{"formula": "SrZnO2", "sg": "P3_121, trigonal", "case": "(10-10)-oriented surface, 11.4 Å film", "xc": "r2SCAN", "surface energy per unit area [J/m²]": 1.07}
{"formula": "Ga7P2As5", "sg": "I-4m2, tetragonal", "case": "Te(As) (site 3 of 3), 1 in 10", "xc": "LDA", "remark": "doubtful: it includes the strain energy of another functional's geometry", "energy of substitution [eV]": 1.10}
{"formula": "ZrSnSe4", "sg": "P21/m", "case": "Bi substituting for Sn, 1 in 6", "xc": "r²SCAN+D3(BJ)", "cell length a [angstrom]": 9.049, "lattice parameter b [angstrom]": 3.820, "unit-cell parameter c [angstrom]": 9.126, "average of the 6 shortest interatomic distances from the doping site [angstrom]": 2.858, "relative variation of the volume per atom [%]": 0.246}
{"formula": "Hf5Ti2C7", "sg": "C2/m, monoclinic", "case": "neutral V(C) (site 4 of 4), 42-atom cell", "xc": "r2SCAN", "mean radial displacement of the defect's first coordination shell (positive outward) [angstrom]": 0.132, "maximum atomic displacement in the host lattice [angstrom]": 0.172}
{"formula": "MgHf4In5", "sg": "P4/mmm, tetragonal", "case": "neutral O(i), 40-atom cell, from the pure elements", "xc": "PBEsol", "formation energy E_f [eV]": -3.73}
{"formula": "Hf4TaSe10", "sg": "P-1, triclinic", "case": "Nb(Hf) (site 1 of 2), 1 in 8", "xc": "optB86b-vdW", "remark": "doubtful: it includes the strain energy of another functional's geometry", "energy of substitution [eV]": 1.78}
{"formula": "Sc2AlSi2", "sg": "P4/mbm, tetragonal", "case": "(100)-oriented surface, 16.4 Å film", "xc": "HSE06", "work function Φ [eV]": 3.58}
{"formula": "Ni3GeSi", "sg": "P-6m2, hexagonal", "case": "(11-20)-oriented surface, 7.6 Å film", "xc": "SevenNet-0 (machine-learned potential)", "surface energy per unit area [J/m²]": 1.21}